First-principles data

Within HSE06 on r²SCAN+rVV10 geometries, Zn-doped antipolar orthorhombic Pbca Hf0.5Zr0.5O2 with 3.12% Zn on the cation sites and 1.56% charge-compensating O vacancies on the O sites (ε_xx = ε_yy = +2% referred to the polar phase's (001) plane, this phase's own lowest-energy orientation, one SQS realization, Zr16Hf15ZnO63) (remark: not checked against measurements) is found to have an offset of the highest occupied level from that of the polar Pca2_1 film, aligned at the anions of -0.13 eV and an anion-aligned conduction band edge, with the polar Pca21 film's conduction band edge as zero of 0.11 eV. Within HSE06 on r²SCAN geometries, an O atom (neighbours In at 2.10 Å (which has 5 O), In at 2.13 Å (6 O), In at 2.25 Å (6 O), In at 2.42 Å (5 O); 3.06 Å from the defect) at an O vacancy with one H 3.6 Å away (charge 0; as H on metal; the missing O was bonded to 4 In; the metals nearest to the vacant site are In at 2.0 Å, In at 2.2 Å, In at 2.4 Å, In at 2.5 Å and In at 3.5 Å) in amorphous In-Zn oxide (In:Zn = 5:1) (remark: a learned potential made the glass; it may ionize in a larger cell; this form is never the stable one in HSE06) is found to have a s contribution to the local spin moment in the PAW sphere of 0.006 electrons and a spin-up minus spin-down p occupancy of the atom's PAW sphere of 0.036 electrons. A silicon–lanthanum defect pair (Si_Hf–La_Hf) in monoclinic HfO2 (charge 0, spin 1/2, about C1 symmetry, nucleus: Hf with 7 O at 2.01 to 2.27 Å, 2.14 Å from the atom with the most spin) was studied in DD-PBE0 on HSE06 geometries (remark: a lower, rearranged state exists; the isotropic part lacks core polarization), where its isotropic hyperfine coupling constant of ¹⁷⁷Hf equals -19.8 MHz and its axial part (A∥ − A_iso)/2 of the ¹⁷⁷Hf hyperfine tensor equals 0.77 MHz. An O atom (neighbours Ga at 1.86 Å (which has 4 O), Ga at 1.88 Å (3 O), Ga at 2.00 Å (5 O); 3.51 Å from the defect) at an O vacancy holding one H (charge 0; as H on metal; the missing O was bonded to 2 In and 2 Ga; nearest metals Ga at 1.8 Å, In at 2.0 Å, In at 2.3 Å, Ga at 2.5 Å and Ga at 3.7 Å) in amorphous indium-gallium oxide (1:2 In:Ga) was studied in HSE06 on r²SCAN geometries (remark: not checked against measurements; a learned potential made the glass; it may ionize in a larger cell; this form is never the stable one in HSE06), where its contact hyperfine parameter for O-17 equals -46.2 MHz, its principal value of A(¹⁷O) with the smallest magnitude equals -35.5 MHz, its intermediate-magnitude principal value of the ¹⁷O hyperfine tensor equals -35.6 MHz and its principal ¹⁷O hyperfine coupling constant of largest magnitude equals -67.4 MHz. Within hybrid DFT (HSE06), NH3 on S's site in free-standing monolayer 2H-WS2 is found to have a q at E_F = E_VBM + E_g/2 of 0.00 e, a highest accessible stable charge state q of 1 e and a lower limit of the stable charge-state range of -1 e. Within DFT (r2SCAN), interstitial molybdenum (Mo_i) diffusion in sinoite (Si2N2O) (path: the lowest for long-range travel along one line, charge +2) (remark: a rival form or path lies close; not checked against measurements) is found to have a volume of migration, defined as +∂E_m/∂p of -0.5 Å3. Within DFT (r2SCAN), an extra N atom in amorphous Ti35Si22N43 (in one cell, at the most stable site, with nearby atoms Si 1.69, Ti 1.98, Ti 2.04, Ti 2.11 Å away) (remark: a learned potential made the glass) is found to have a Bader charge on N of -1.87 e, an approximate V̄_N per atom of 7.4 Å3, a ΔM_tot upon adding one N atom of -0.70 Bohr magnetons and a maximum host-atom displacement (Ti atom) of 0.41 Å. Within DFT (r2SCAN), an H atom (neighbours In at 1.85 Å (which has 4 O); nearest O at 2.59 and 2.70 Å) at an O vacancy with one H 2.3 Å away (charge 0; as H on metal; the missing O was bonded to 3 In and 1 Zn; the metals nearest to the vacant site are In at 1.9 Å, In at 2.0 Å, In at 2.7 Å, Zn at 2.7 Å and In at 3.4 Å) in amorphous In-Ga-Zn oxide (In:Ga:Zn = 5:1:3) (remark: not checked against measurements; a learned potential made the glass; the structure isn't a minimum in HSE06; this form is never the stable one in HSE06) is found to have an isotropic ¹H HFCC of 95.8 MHz, a weakest principal hyperfine coupling to the hydrogen-1 nucleus of 94.0 MHz, a principal ¹H hyperfine coupling constant of intermediate magnitude of 95.2 MHz and a strongest principal hyperfine coupling to the hydrogen-1 nucleus of 98.2 MHz. Zinc substituting for yttrium (Zn_Y) in cubic Y2O3 in #206 (Y site surrounded by 6 O atoms averaging 2.28 Å away, m_tot(q = +2) = 3 μB, m_tot(q = +1) = 2 μB, q = +2 not in its ground-state configuration) was studied in HISS (remark: the same atoms are lower as another defect; the host also self-traps holes; such values missed their lab check), where its vertical optical ionization energy, hole to the valence band, initial charge state +2 equals 1.96 eV. The reaction SiH4(g) + H* → SiH3* + H2(g) (exchange with a surface group; the molecule's Si atom gives one of its own H atoms to the leaving group, and takes the surface's) at a surface Si atom on 4H-SiC (0001) surface with all dangling bonds capped by H (surface cell area 0.98 nm²) was studied in rev-vdW-DF2//r²SCAN+rVV10 (remark: not checked against measurements), where its activation energy from the adsorbed state equals 2.25 eV, its saddle-point energy relative to the separated reactants equals 2.11 eV and its overall kinetic barrier for reaction and desorption (largest cumulative climb between any state and a later one) equals 2.25 eV. the reaction RuF5* + Al* → RuF4* + AlF* on Ru(0001) precovered with 13.8 Al per nm² (1.02 nm² cell) was studied in rev-vdW-DF2 (remark: this method missed its lab check on clean surfaces' barriers; the barrier may be too high, as the path starts above the reactants' lowest state; further bonds break past the saddle), where its coverage-induced shift of the transition-state energy from its clean-surface value, both relative to the gas phase equals -0.67 eV. An oxygen–hafnium defect pair (O_N–Hf_Al) in wurtzite AlN in #186 (charge -1, spin 1/2, about Cs symmetry, nucleus: Al with 4 N at 1.88 to 1.89 Å, 5.32 Å from the atom with the most spin, mean of 2 alike) was studied in hybrid DFT (HSE06) (remark: the isotropic part lacks core polarization), where its isotropic hyperfine parameter a for ²⁷Al equals 19.2 MHz and its ²⁷Al dipolar hyperfine coupling b (A_∥ = a_iso + 2b) equals 1.25 MHz.